indium gallium oxide (amorphous, 1 In per 1 Ga), O atom (bonded to 3 Ga; 3.23 Å from the defect) at an O vacancy with one H 3.0 Å away (charge +1; as H on metal; the missing O was bonded to 2 In and 2 Ga; the metals nearest to the vacant site are In at 2.2 Å, Ga at 2.4 Å, Ga at 2.4 Å, In at 2.8 Å and Ga at 3.4 Å); LAK on r2SCAN geometries (remark: such values missed their lab check; a learned potential made the glass); quadrupole coupling C_Q of ¹⁷O: 4.86 MHz
volume diffusion of silicon in ruthenium; r²SCAN (remark: this method missed its lab check); activation energy including any defect formation: 4.32 eV
Al(CH3)2BrCl on aluminum-terminated D0₂₃-structured ZrAl3(110); RPBE//rev-vdW-DF2 (remark: the same calculation in rev-vdW-DF2 missed its lab check); formation energy (against Al(s), HBr(g), CH4(g), HCl(g) and H2(g)): -1.73 eV
wurtzite AlN (space group P63mc), B on Al's site next to Ga on Al's site, charge +1, spin 1/2, about C1 symmetry, nucleus: B with 3 N at 1.52 to 1.53 Å, part of the defect, 2.7 Å from the atom with the most spin; HSE06; quadrupole coupling eQVzz/h of ¹¹B: 3.73 MHz; field-gradient asymmetry η: 0.02; net spin on the atom (in its Voronoi cell): 0.002 electrons; net p spin on the atom (in its PAW sphere): -0.005 electrons
SiO2 α-cristobalite (101) surface with 4.9 Si–H/nm², recoil ejection of Si from the surface, Si sitting 2.36 Å below the top atom, 4-fold coordinated to substrate O, one run after a 30.41 eV kick straight out along the normal, lateral cell area 1.63 nm², 0 K; r2SCAN molecular dynamics; gain in potential energy (at 3.82 fs): 4.31 eV; gain in potential energy (at 8.07 fs): 7.26 eV; gain in potential energy (at 11.82 fs): 9.15 eV; gain in potential energy (at 16.7 fs): 12.19 eV; gain in potential energy (at 22.28 fs): 15.04 eV; gain in potential energy (at 28.88 fs): 18.49 eV
cubic BAs (space group F-43m), Si–H complex (Si_B–H_i), charge 0, C3v symmetry, local vibrational mode: the highest of 4, mainly a stretch of Si-H; r²SCAN; share of the mode's kinetic energy (on the defect's H): 0.98; share of the mode's kinetic energy (on a Si 1.53 Å from the defect's H): 0.02; angle of the motion from a ⟨111⟩ direction (for the defect's H): 0 degrees
corner-site Si(OH)-Si bond of a Si10 cluster model of H-terminated Si(111), oxidized in water by ClO⁻, one-step oxidation pathway at c_etchant = 1 M, model with 3 additional explicit H₂O; ωB97M-V/SMD//B3LYP-D4 (remark: this method missed its lab check; the change with temperature is unreliable; only the oxidant's O transfer was searched, and its Cl transfer may be much faster); Gibbs energy barrier at 80 °C (largest rise from the reactants or any minimum reached first): 47.8 kJ/mol; log10 of the Eyring rate per bond in s⁻¹ (80 °C, 1 mol/L of etchant): 5.8
reaction Ti(N(CH3)2)2Cl2* → Ti(CH3NCH2)(N(CH3)2)Cl2* + H* on Si/Ti-terminated Ti5Si3(0001); harmonic transition-state theory on RPBE//rev-vdW-DF2 (remark: the program warned about an electronic state; the barrier may be far too high, as the path may not begin at the reactant's lowest pose; it probably has a faster way to split); log10 of the forward rate constant in s⁻¹ (200 °C): 6.9; log10 of the forward rate constant in s⁻¹ (300 °C): 8.0; log10 of the forward rate constant in s⁻¹ (400 °C): 8.7; log10 of the backward rate constant in s⁻¹ (300 °C, per site at unit coverages): -0.8; log10 of the reaction probability per collision from the gas (300 °C): -3.3
CH3O/Ir(111) with 1.9 acac nm⁻² preadsorbed, 1.61 nm² cell, acac: acetylacetonate; r2SCAN+rVV10//rev-vdW-DF2 (remark: the same calculation in rev-vdW-DF2 missed its lab check on clean surfaces); formation energy (against CH4(g), H2O(g) and H2(g)): 0.97 eV
bare (111) face of Cu2O, C atom (in C2H5Zn; bonded to 3 H and C, and to Cu of the surface) of reacted ZnEt2 (split into C2H5Zn (on Cu and O) and C2H5O (with O from the slab, with no bond to the surface)), at a coverage of 0.81/nm²; PBEsol ΔSCF on r2SCAN+rVV10 geometries (remark: not checked against measurements; another termination may be more stable; the surface is metastable, as it has a lower form; includes a rearrangement of the slab; other products may be lower); core-level C 1s binding-energy shift (relative to C bonded to 3 H and C in gaseous ZnEt2): -0.19 eV
[Ru(C10H12N2O8)(H2O)]²⁻(aq), octahedral, singlet, ligand bound by 2 amine N and 3 carboxyl O; ligand, in any protonation state: ethylenediaminetetraacetate; ωB97M-V/SMD//B3LYP-D4 with no outer waters; intrinsic atomic orbital charge on Ru: 0.75 e; intrinsic atomic orbital charge on the ethylenediaminetetraacetate ligand: -2.79 e; intrinsic atomic orbital charge on the water ligand: 0.04 e; intrinsic atomic orbital charge on the most positive H: 0.413 e
Hf0.5Zr0.5O2 in the tetragonal P42/nmc phase with 12.5% aluminum and 6.25% molybdenum substitution on the cation sublattice, no applied stress, one SQS realization with cell contents Hf13Zr13Al4Mo2O64; LDA (remark: not checked against measurements; the tetragonal cell is distorted, and is tetragonal only on average); shortest edge of the pseudocubic cell: 4.979 Å; middle edge of the pseudocubic cell: 4.991 Å; longest edge of the pseudocubic cell: 5.141 Å
Re (space group P63/mmc), free-standing 1.12 nm thick (0001) film, 5 atomic layers, 300 K, current along [1-100]; PBEsol + non-self-consistent spin-orbit coupling on rescaled r2SCAN geometries (remark: not checked against measurements); ballistic conductance per width: 17.3 G₀/nm; ballistic conductance per cross-sectional area: 1.21 ×10¹⁵ S/m²; ratio to the bulk's ballistic conductance per area: 1.24; ratio to the bulk's conductivity (at the same constant relaxation time): 1.35
monoclinic HfO2 (space group P21/c), vacancy–H complex (V_O–H_i), O site with Hf coordination number 3 and average bond distance 2.08 Å, supercell moment 1 μB for charge 0, 0 μB for charge -1, metastable atomic arrangement for charge -1; r²SCAN (remark: one charge is never the lowest (negative U); the host also self-traps holes; such energies were too low in their lab check); vertical emission energy if radiative (hole capture at charge -1): 2.86 eV
elementary step AlClI3* + * → AlClI2* + I* on NiAl(100) with Al termination; r2SCAN+rVV10//rev-vdW-DF2 (remark: the same calculation in rev-vdW-DF2 missed its lab check; an adsorbate has partly split); activation barrier from the adsorbed reactant: 0.05 eV
NH2/NH-terminated β-Si3N4(0001) (6.0 NH2/nm², 6.0 NH/nm²), etch step (*N)2(*NH)Si(CH3) + HF(g) + H2O(g) → (*N)2(*NH)SiF + CH4(g) + H2O(g) (HF replacing CH3, with H2O as the proton's relay), 1.50 nm² slab model; transition-state theory on r2SCAN+rVV10 (remark: this method missed its lab check on barriers; a proton is already shared or passed in the adsorbed state); log10 of the rate constant of crossing the barrier in s⁻¹ (from the adsorbed state, 25 °C): -19.8; log10 of the rate constant of crossing the barrier in s⁻¹ (from the adsorbed state, 250 °C): -6.0; log10 of the rate constant of crossing the barrier in s⁻¹ (from the adsorbed state, 600 °C): 1.4
monoclinic Ga2O3, C–vacancy complex (CO–VO), on O bonded to 4 Ga at 2.01 Å on average and O bonded to 3 Ga at 1.87 Å on average, magnetization 1 μB per cell at charge +3 and 0 μB per cell at charge +2; HISS + one-dimensional multiphonon theory with HSE06 coupling (remark: one charge is never the lowest (negative U); the pair isn't bound at some charges; other routes probably dominate; depends on where the coupling is taken; such values missed their lab check badly, and real capture can be far faster); direct multiphonon capture cross-section at 300 K (electron capture at charge +3): 3.5e-23 cm²
gallium zinc oxide (amorphous, 5 Ga per 1 Zn), O atom (bonded to 2 Ga and 1 Zn; 3.62 Å from the defect) at an O vacancy (charge +2; the missing O was bonded to 3 Ga; nearest metals Ga at 1.8 Å, Ga at 2.4 Å, Ga at 2.6 Å, Ga at 2.9 Å and Ga at 3.3 Å); HSE06 on r2SCAN geometries (remark: such values missed their lab check; a learned potential made the glass; includes a lasting rearrangement of the glass); quadrupole coupling C_Q of ¹⁷O: 5.51 MHz
amorphous mixed oxide of indium, gallium and zinc in the atomic proportions 3:1:1, O atom (bonded to 2 In and 1 Ga; to 2 In and 2 Zn without the defect; 3.60 Å from the defect) at interstitial H (charge -1; as a hydroxyl; nearest metals Zn at 2.4 Å, In at 2.6 Å, Ga at 2.6 Å, In at 2.7 Å and In at 2.9 Å); r²SCAN (remark: such values missed their lab check; a learned potential made the glass; metals trap two of the electrons, and in HSE06 such forms are almost never as stable as charge +1; includes a lasting rearrangement of the glass); quadrupole coupling C_Q of ¹⁷O: 3.91 MHz; field-gradient asymmetry η: 0.65
Mo interstitial in a-Zn2SiO4, q = +3, mean over supercells; r2SCAN+rVV10 on r2SCAN geometries (remark: not checked against measurements; a learned potential made the glass); barrier to migrate 10 Å from its lowest site: 3.22 eV
As-vacancy–2H complex near the Al2O3/In0.5Ga0.5As(001) interface, In0.5Ga0.5As cation-terminated, 2.0 Å into In0.5Ga0.5As from interface 1 (cation-terminated top (001) face of In0.5Ga0.5As, in contact with Al2O3); r²SCAN (remark: one site in one model; one charge is only metastable; includes a wider rearrangement of the stack; the same calculation in HSE06 missed its lab check); transition level above valence band of In0.5Ga0.5As (+1/0): 0.52 eV; transition level above valence band of In0.5Ga0.5As (+1/-1): 0.39 eV; transition level above valence band of In0.5Ga0.5As (0/-1): 0.26 eV
indium zinc oxide (amorphous, 1 In per 2 Zn), O atom (neighbours Zn at 1.87 Å (which has 4 O), Zn at 2.06 Å (4 O), In at 2.17 Å (6 O), Zn at 2.18 Å (4 O); 2.55 Å from the defect) at interstitial H (charge -1; as H on metal; nearest metals Zn at 1.6 Å, Zn at 1.7 Å, In at 2.8 Å, Zn at 2.8 Å and Zn at 3.3 Å); r²SCAN (remark: such values missed their lab check; a learned potential made the glass; usually not the lowest form at this charge); quadrupole coupling C_Q of ¹⁷O: 4.79 MHz; field-gradient asymmetry η: 0.62
tetragonal SrTiO3 (space group I4/mcm), Hg on Ti's site, charge -2; r²SCAN; Bader charge of O (mean over 6 atoms 2.2 Å from the defect's centre): -1.22 e; Bader charge of Sr (one atom 3.3 Å from the defect's centre): 1.62 e; Bader charge of Sr (mean over 6 atoms 3.4 Å from the defect's centre): 1.62 e; Bader charge of Sr (one atom 3.5 Å from the defect's centre): 1.62 e; Bader charge of Ti (mean over 5 atoms 3.9 Å from the defect's centre): 2.27 e; Bader charge of Ti (one atom 4.0 Å from the defect's centre): 2.27 e
amorphous InGaZn4O7 with an amorphous HfO2 overlayer, Hf atom (bonded to 6 O at 2.01 to 2.28 Å; 2.1 Å from the defect's centre; 3.8 Å into the amorphous HfO2 from the interface) at an O vacancy (charge 0; 3.1 Å into the amorphous HfO2 from the interface) in a stack; HSE06 (remark: one small model of the interface; includes a wider rearrangement of the stack); intrinsic-atomic-orbital (IAO) charge of Hf (ground state): 1.32 e